[r2SCAN+SOC] AgInSn3 (100) (C2/m, #12), thickness t = 9.2 Å: workfunction = 4.01 eV
[GGA-PBEsol] NbSn2S6, neutral S_Sn in a sheet, 27 atoms per supercell (remark: doubtful): workfunction = 5.59 eV
[HISS] BaMgGa3, (100) surface slab, about 14 Å thick, with aluminum in place of the outermost gallium: workfunction = 3.51 eV
[r²SCAN] In2SnMoO8 (100) (Cmmm, #65), thickness t = 10.0 Å: workfunction = 7.56 eV
[r2SCAN+D3(BJ)-ATM] Ca2AlSi (Amm2), (010) surface, 11.1 Å film (remark: doubtful: the smearing may have much effect on the result): workfunction = 3.38 eV
[r2SCAN+D3(BJ)-ATM] Cu2Al (P-3m1), (10-10) surface, 3.6 Å film: workfunction = 3.98 eV
[GGA-PBEsol] YbNi2P2 (I4/mmm), (100) surface, 7.7 Å film: workfunction = 4.03 eV
[HSE] Ba2Mg6In (100) (C2/m, #12), thickness t = 15.9 Å: workfunction = 2.62 eV
[r2SCAN+rVV10] ReCr2O6 (P42/mnm), (100) surface, 6.7 Å film: workfunction = 5.70 eV
[r²SCAN] VPd2Ag (P4/mmm), (110) surface, 7.8 Å film: workfunction = 4.50 eV
[AM05] Ti4TaRu5 (110) (P4/mmm, #123), thickness t = 8.7 Å: workfunction = 4.12 eV
[BEEF-vdW] BaIrPdO6 (P312), (11-20) surface, 10.5 Å film (remark: doubtful): workfunction = 6.20 eV